r2SCAN+rVV10 run on freestanding (101)-oriented tetragonal HfO2 (P42/nmc) thin film with a thickness of 5 cation layers, orientation given for a 3.6 × 3.6 × 5.2 Å bulk cell, each surface carrying 6 adsorbed H2O per 45 Å² (remark: the same calculation in HSE06 missed its lab check; some molecules are loosely bound and turn easily; sensitive to the arrangement of H; the k-mesh can miss a band edge) finished: E_vac − E_VBM(bulk) averaged over both surfaces = 5.64 eV
r2SCAN+rVV10 run on Si-doped wurtzite Al0.75Sc0.25N with Si on 6.25% of cation sites and charge-compensating vacancies on 2.08% of cation sites, (0001) thin film under +2% biaxial strain, one quasirandom Al32Sc12Si3N48 supercell finished: mean Born effective charge of Al, ⊥ c = 2.63 e, mean c-axis Born effective charge of Al = 2.77 e, mean Born effective charge of Sc, ⊥ c = 2.98 e, mean c-axis Born effective charge of Sc = 3.36 e, mean Born effective charge of Si, ⊥ c = 3.22 e, mean c-axis Born effective charge of Si = 3.40 e
DFT-LDA run on t-phase ZrO2 (P42/nmc) with 9.38% Ca (cation-site basis) and 4.69% compensating O vacancies (O-site basis), cell and ions relaxed to zero stress, single Zr29Ca3O61 SQS cell (remark: not checked against measurements) finished: tr(ε_∞)/3 = 5.35
r2SCAN+rVV10 run on α-cristobalite SiO2(101) with 4.9 single silanols per nm², etch step (*O)2SnF2 + HF(g) → (*O)SnF3···*OH (HF adding across the Sn-O back bond; once the site has reacted with 1 HF; Sn in place of the reacting Si atom; the site also has a dative bond to *OH), 1.63 nm² cell (remark: not checked against measurements) finished: adsorption energy E_ads before reaction (negative = exothermic) = -0.66 eV, product energy minus the sum of the isolated reactant energies = -0.81 eV, ΔE_r for the best of the sites examined (separated reactants to product) = -0.91 eV
HSE06 on r2SCAN geometries run on amorphous InGaZnO4 of low density (4.75 g/cm³), Zn atom (neighbours O at 1.90, 1.93 and 1.94 Å; H at 1.76 Å; nearest metal Zn at 2.92 Å; 1.76 Å from the defect) at interstitial H (charge 0; as H on metal; nearest metals Zn at 1.8 Å, Zn at 1.8 Å, In at 2.7 Å, Ga at 2.9 Å and In at 3.1 Å) (remark: a learned potential made the glass; the structure isn't a minimum in HSE06; this form is never the stable one in HSE06) finished: s-projected atomic spin population (PAW sphere) = -0.001 electrons, p-projected spin density integrated over the atomic PAW sphere = 0.024 electrons, d contribution to the atomic spin moment inside the PAW sphere = 0.041 electrons
optB88-vdW//rev-vdW-DF2 run on atomic H adsorbed on Si-terminated tetragonal MoSi2(112) precovered with 7.3 N per nm², 1.24 nm² cell (remark: the same calculation in rev-vdW-DF2 missed its lab check on clean surfaces; the surface itself rearranges; the layer has a lower arrangement that the search missed; may include a further rebuilding of the surface) finished: H2(g)-referenced formation energy = -0.57 eV, ΔΔE_ads vs. clean surface (positive = weaker binding) = -0.03 eV
optB88-vdW//rev-vdW-DF2 run on WOF3(ads) → WOF2(ads) + F(ads) on the W(110) surface (remark: the same calculation in rev-vdW-DF2 missed its lab check) finished: reaction barrier measured from the adsorbed reactant = 0.77 eV
transition-state theory on RPBE with r2SCAN+rVV10's prefactor run on single W adatom on a pseudomorphic W monolayer on Ru(0001) (remark: not checked against measurements; the added element's arrangement is assumed) finished: k_hop per path along the easiest direction (T = 25 °C) = 1.4e+08 s⁻¹, k_hop per path along the easiest direction (T = 100 °C) = 9.9e+08 s⁻¹, k_hop per path along the easiest direction (T = 250 °C) = 9.4e+09 s⁻¹, k_hop per path along the easiest direction (T = 400 °C) = 3.2e+10 s⁻¹
r2SCAN-D4//PBE0-D3(BJ) run on gas-phase reaction PbEt3 → PbEt2 + Et finished: BDE_298 = 84.8 kJ mol⁻¹
r2SCAN meta-GGA run on [1-10] symmetric tilt Σ51(117) GB in face-centred cubic Ag (remark: not checked against measurements; the cut leaves faces that lie above the crystal's plain ones) finished: work of separation into two free surfaces = 1.80 J m-2
r2SCAN meta-GGA run on cubic Pt (Fm-3m, no. 225), under (111)[1-10] shear, all other stress components relaxed (remark: this method missed its lab check; a lower, probably false magnetic state was set aside; so low a stress is rough, and there may be a later peak; sensitive to the electronic smearing) finished: ideal shear strength τ_max (first peak of true stress vs. strain) = 1.25 GPa, normalized ideal shear strength τ_max/G = 0.027
CCSD(T)//ωB97X-D3(BJ) run on gaseous Au(PMe3), name: (trimethylphosphine)gold (remark: not checked against measurements) finished: ionisation energy (vertical) = 5.83 eV, IP_ad = 5.63 eV, adiabatic electron affinity for forming the anion as weakly bound fragments = 1.34 eV, vertical electron detachment energy of the weakly bound anionic fragment complex = 2.55 eV
ωB97M-V//ωB97X-D3(BJ) run on gaseous ReO2(NH2), name: amidodioxorhenium (remark: not checked against measurements) finished: ionisation energy (vertical) = 9.19 eV, IP_ad = 9.08 eV, EA (vertical) = 0.88 eV, EA_adiab = 1.62 eV
DD-RSH-CAM run on 2H-MoSe2 (P63/mmc), Na on Mo's site finished: minimum Na–Se interatomic distance in charge state 0 = 2.67 angstrom, distance of the Na atom from the lattice site, charge 0 = 0.05 angstrom, minimum Na–Se interatomic distance in charge state -1 = 2.67 angstrom, distance of the Na atom from the lattice site, charge -1 = 0.01 angstrom, minimum Na–Se interatomic distance in charge state -2 = 2.66 angstrom, distance of the Na atom from the lattice site, charge -2 = 0.02 angstrom
LAK on r2SCAN geometries run on F-43m SiGe host with nitrogen incorporated at 3.7% of the germanium lattice positions (8.7×10²⁰ cm⁻³), ordered alloy at its undoped r2SCAN lattice constants, regularly spaced neutral dopants with local 3m symmetry, without spin-orbit effects (remark: not checked against measurements; another form is close in energy, and other methods may prefer it) finished: spin magnetic moment per dopant atom = 1 μB, site-projected magnetic moment of N = 0.07 μB, magnetization on the sites adjacent to N = 0.27 μB
RPBE run on regular Zn-O bond near the a-Al2O3/a-InGa3Zn2O8 interface, 0.5 Å into the amorphous InGa3Zn2O8 from interface 2, total charge 0, reaction: among the atoms of Zn-O + H2O, a step that breaks O-Al, Al-O and O-H and forms In-O, O-Al and O-H (remark: one path at one site in one model; a more direct path may be much lower; not checked against measurements) finished: saddle-point energy relative to the neutral site and H2O at infinite separation = 1.75 eV
rev-vdW-DF2 run on SiI2 adsorbed on Si/Ti-terminated C54-TiSi2(131) (axes a < b < c) (remark: this method missed its lab check on binding energies; some starts fell apart, so it may be short-lived) finished: free energy of adsorption with harmonic vibrational contributions at 200 °C and 10 Pa = -1.73 eV, free energy of adsorption with harmonic vibrational contributions at 300 °C and 10 Pa = -1.46 eV, free energy of adsorption with harmonic vibrational contributions at 400 °C and 10 Pa = -1.19 eV
DFT (PBEsol) run on Si, substitutional Be atom, defect charge of -2 finished: radial distance R of the 4 nearest Si atoms from Be = 2.19 angstrom, k_stretch(Be–Si) for the 4 nearest Si atoms = 6.0 eV/Å²
HSE06 on r2SCAN geometries run on amorphous ternary oxide containing indium and zinc in a mole ratio of 1 to 1, Zn atom (bonded to 4 O; 2.59 Å from the defect) at an O vacancy holding two H (charge 0; as two H on metals; the missing O was bonded to 4 In; nearest metals In at 2.1 Å, In at 2.2 Å, In at 2.2 Å, In at 2.3 Å and Zn at 3.5 Å) (remark: such values missed their lab check; a learned potential made the glass) finished: nuclear quadrupole coupling constant C_Q of ⁶⁷Zn = 23.5 MHz
RPBE + defect scattering theory run on orthorhombic Ru2Si (Pnma, no. 62) (remark: not checked against measurements) finished: Δρ_0 per at.% excess Ru, Ru_Si antisite-compensated, dilute limit = 42.9 μΩ-cm, ρ_0 per at.% excess Si (dilute limit, Si_Ru antisite, Wyckoff position 4c, nearest neighbour Si at 2.45 Å) = 51.8 μΩ-cm
ωB97M-V/C-PCM//B3LYP-D4 run on wet-chemical Si-Si bond oxidation by aqueous peracetic acid in a Si(SiH3)2(OH)-SiH3 cluster representing silicon, with 3 extra water molecules treated explicitly, 1 mol L⁻¹ etchant, oxidation via a multistep mechanism (remark: this method missed its lab check; the change with temperature is unreliable) finished: log10(k_Eyring/s⁻¹) per bond at 80 °C with 1 mol/L etchant = -2.8
harmonic transition-state theory on optB88-vdW//rev-vdW-DF2 run on reaction AlCpI2* → AlCpI* + I* on Al-terminated γ-TiAl(110) (remark: the same calculation in rev-vdW-DF2 missed its lab check on barriers; the barrier may be too low, as DFT didn't follow the whole path) finished: decadic logarithm of the forward rate coefficient in s⁻¹ at 200 °C = 6.0, decadic logarithm of the forward rate coefficient in s⁻¹ at 300 °C = 7.2, decadic logarithm of the forward rate coefficient in s⁻¹ at 400 °C = 8.1, log10 of the backward rate constant in site⁻¹ s⁻¹ at 300 °C and unit coverages = 4.7, log10 of the reactive sticking coefficient at 300 °C = 0.0
ωB97M-V/SMD//B3LYP-D4 run on aqueous cleavage of the Si-O bond of Si(OH)2-O in the ring Si(OH)2O(SiH2O)4 (a cluster model of SiO2) by H3PO4, 3 additional explicit H₂O, etchant at 1 mol L⁻¹, associative reaction path (remark: this method missed its lab check) finished: ΔE_el(separated reactants → product complex) = -52.8 kJ mol⁻¹
r2SCAN+rVV10//rev-vdW-DF2 run on solid Sc(C5Me5)2(allyl), hypothetical molecular crystal, I-4, primitive cell containing 4 f.u., structure prototype: the Lu analog (remark: the same calculation in rev-vdW-DF2 missed its lab check on differences between like compounds) finished: sublimation energy excluding zero-point and thermal contributions = 133.9 kJ mol⁻¹, ΔH_subl at 298 K (est., static energy less 2RT) = 128.9 kJ mol⁻¹
HSE06 hybrid DFT run on Sn_Si in free-standing monolayer MoSi2N4 (remark: not checked against measurements) finished: formation energy when neutral (from α-Sn and diamond-structure Si) = 4.44 eV
r2SCAN-D4//ωB97X-D3(BJ) run on gaseous MoCl3(OMe), name: trichloro(methoxo)molybdenum (remark: not checked against measurements) finished: ionisation energy (vertical) = 8.07 eV, IP_ad = 7.84 eV, EA (vertical) = 1.14 eV, EA_adiab = 2.16 eV, E(neutral) − E(anion) at the anion's equilibrium geometry = 2.91 eV
PBEsol on r2SCAN geometries run on GaN (P63mc), interstitial H at the I1 stacking fault on (0001), charge +1 (remark: not checked against measurements) finished: minimum segregation energy over sites in the planar fault, for the side of the polar fault on which the defect has the lower energy, negative if bound to the fault = 0.029 eV, dopant segregation energy at the most favorable site near the fault, taken from the side of the polar fault with the lower dopant energy, negative values meaning segregation is favored = -0.017 eV
CCSD(T)//ωB97X-D3(BJ) run on the gas-phase dissociation SiCl3(NCO) → SiCl2(NCO) + Cl (remark: not checked against measurements) finished: BDE(0 K) = 4.77 eV
r2SCAN meta-GGA run on amorphous In-Ga oxide (In:Ga = 3:1), In atom (bonded to 6 O; 3.42 Å from the defect) at an O vacancy holding one H (charge +1; as H on metal; the missing O was bonded to 4 In; nearest metals In at 2.0 Å, In at 2.4 Å, In at 2.5 Å, In at 2.6 Å and In at 3.2 Å) (remark: not checked against measurements; a learned potential made the glass; without the cell's charged background, about 0.2 eV higher per unit of positive charge; with the core hole its sign may differ) finished: In 1s binding energy shift without final-state effects, relative to the In average in the defect-free film = -0.42 eV, initial-state indium 1s core-electron binding energy minus that of the same atom without the defect = -0.06 eV
RPBE on rescaled r2SCAN geometries run on cubic Cu (Fm-3m, no. 225), unsupported (111) film with a thickness of 1.45 nm, made, number of atomic layers: 7, T: 300 K, transport axis: [10-1] (remark: not checked against measurements) finished: ballistic Landauer conductance per width = 22.0 G₀/nm, Sharvin conductance per unit area = 1.15 ×10¹⁵ S/m², ballistic conductance per area normalized to the bulk value = 1.03, σ/σ_bulk (same constant τ) = 0.969
scalar-relativistic r2SCAN run on an isolated pair of neutral V and Cs atoms, lowest electronic state found finished: E(next) − E(lowest) for the electron configurations found at R = 1.4 Å = 0.98 eV, E(next) − E(lowest) for the electron configurations found at R = 1.6 Å = 0.95 eV, E(next) − E(lowest) for the electron configurations found at R = 1.8 Å = 0.33 eV, E(next) − E(lowest) for the electron configurations found at R = 2 Å = 0.10 eV, E(next) − E(lowest) for the electron configurations found at R = 2.2 Å = 0.37 eV, E(next) − E(lowest) for the electron configurations found at R = 2.4 Å = 0.44 eV
DD-PBE0 on HSE06 geometries run on theta-Al2O3, O vacancy, charge +1, spin 1/2, on the O site with 3 Al at a mean 1.83 Å, about Cs symmetry, nucleus: Al with 5 O at 1.84 to 1.97 Å, 3.43 Å from the atom with the most spin, mean of 2 alike (remark: this charge is never the stable one) finished: ²⁷Al C_Q = 8.47 MHz, spin density integrated over the atom's Voronoi cell = 0.121 electrons